Computed values

## HfNb₂Mo (1 0 3) surface in Immm, No. 71
r2SCAN results
γ_surf: 2.48 J/m²

## CdAl₂GeN₄ (2 3 0) surface in Pmn2₁, No. 31
r2SCAN results
γ_surf: 1.86 J/m²

## Rb₄SnO₃ (0 1 1) surface in Pbca, No. 61
r2SCAN+rVV10 results
γ_surf: 0.42 J/m²

## B-type Y₂O₃ (2 0 1̄) surface
r2SCAN results
γ_surf: 0.91 J/m²
experiment: Y2O3 (monoclinic, C2/m): mean surface energy = 2.78 J/m² (surface enthalpy)

## Nd₈AlCr₇O₂₄ (1 1̄ 0) surface in P1̄, No. 2
r2SCAN+U results
γ_surf: 1.71 J/m²

## Sn₂P₂Se₆ (1 0 3̄) surface in Pc, No. 7
r2SCAN+rVV10 results
γ_surf: 0.31 J/m²

## AuAl₃₁Bi₁₆Sb₁₆ (1 1 1̄) surface in C2, No. 5
r2SCAN+rVV10 results
γ_surf: 0.65 J/m²

## CuPd₅S₈ (1 1 1) surface in F4̄3m, No. 216
r2SCAN results
γ_surf: 0.64 J/m²

## Y3Pt4Si4 in Immm, (107) surface
r2SCAN results
γ_surf: 1.34 J/m²

## Mn₆ZnGaN₂ (1 0 0) surface in Fm3̄m, No. 225
r2SCAN results
γ_surf: 1.30 J/m²

## BaSrInNbO₆ (3 1 1) surface in F4̄3m, No. 216
r2SCAN results
γ_surf: 1.23 J/m²

## Fe5Ge in P-3m1, (01-12) surface
r2SCAN+rVV10 results
γ_surf: 2.37 J/m²